First-principles data

We ran DFT (r2SCAN) on CaPbZn2F8 in I-4 and found that its cell volume per atom is 13.8 Å³/atom. When MgAgZn2 in P4mm is calculated with DFT (r2SCAN), the Bader partial charge averaged over Mg sites is 1.56 e, the Bader partial charge averaged over Ag sites is -0.93 e and the Bader partial charge averaged over Zn sites is -0.31 e. We ran r2SCAN+U on V5O12 in No. 5 and found that its a-axis hole effective mass is 7.2 m₀ and its hole mass along the b-axis is 7.6 m₀. We ran DFT (r2SCAN) on OsPrBa2O6 in No. 225 and found that its size of the spin moment μS per osmium atom with spin-orbit interaction, neglecting 4f moments is 1.31 μB. We ran DFT (r2SCAN) on Pt3La6C in No. 14 and found that its free-carrier plasma frequency is 1.64 eV, its √⟨v_F²⟩ is 1.84 ×10⁵ m/s, its electrical resistivity times electron MFP is 36.7 ×10⁻¹⁶ Ω m², its minimum plasma frequency is 1.32 eV, its highest plasma frequency ωp in any direction is 1.80 eV and its best-axis ρλ is 31.8 ×10⁻¹⁶ Ω m². We ran r2SCAN+rVV10 on TcCuBr6 in No. 12 and found that its distance between the nearest copper and bromine atoms is 2.44 Å and its distance between the nearest technetium and bromine atoms is 2.47 Å. We ran r2SCAN+U+rVV10 on InMnCs2Cl6 in No. 166 and found that its net magnetization is 0.00 μ_B/atom. We ran r2SCAN+rVV10 on C12H12Cl2CoN2 in No. 2 and found that its number of electrons in occupied 2p states per C atom is 2.8, its occupied C 2p band centre relative to the VBM is -5.56 eV, its number of electrons in occupied 3p states per Cl atom is 5.7 and its occupied Cl 3p band centre relative to the VBM is -2.33 eV.